First-principles data

Within DFT (PBEsol), orthorhombic ordered Sn0.5Si0.5O2 (Pmn2_1) is found to have a hole mass (harmonic mean over directions) of 1.580 m_e.
An isolated sheet of Zn2PI (parallel-stacked bilayer, I on top of I) was studied in PBE+D3(BJ), where its binding energy of the two layers equals 0.322 J/m².
Within BLYP+D3(BJ), a sheet of In2SeS (two layers, parallel, S over Se) is found to have a binding energy of the two layers of 0.356 J/m².
Within DFT (PBE), tetragonal AlZr2AsTe2 (P-4m2) is found to have a density of states within about 0.4 eV of the Fermi level of 0.220 states/eV per atom.
Within DFT (PBE), Fe2CoNiB4 (Pm) (2 + 2 superlattice) is found to have a volume of 8 Å³ per atom.
trigonal GaIn3Te2SeS (P3m1) (superlattice period 3 + 3) was studied in DFT-LDA (remark: doubtful: it includes the strain energy of another functional's geometry), where its energy of formation equals -0.4 eV per atom.
A sheet of VS2 (two layers, turned 180°, S over a hollow) was studied in rSCAN, where its density of states within about 0.2 eV of the Fermi level equals 0.152 states/eV per atom, its spin polarisation near the Fermi level equals -58.94 % and its largest spin moment on one atom equals 0.912 μB.
An isolated sheet of InS (parallel-stacked bilayer, S on top of S) was studied in revPBE, where its electron affinity equals 4.5 eV.
trigonal Mg2PbHgSe4 (P3m1) (superlattice period 3 + 3) was studied in MS2, where its volume equals 30 Å³ per atom.
Within GFN1-xTB (tight binding), trigonal ordered GaSb0.25As0.75 (P3m1) is found to have a volume of 25 Å³ per atom.
Within DFT (PBE), an isolated sheet of WSTe (two monolayers in the same orientation, sulfur above tellurium) (remark: doubtful) is found to have an electron affinity of 3.0 eV.
Within TPSS, tetragonal RuTiSrBaO6 (P4mm) (superlattice period 1 + 1) is found to have a spin polarisation near the Fermi level of 4.86 %.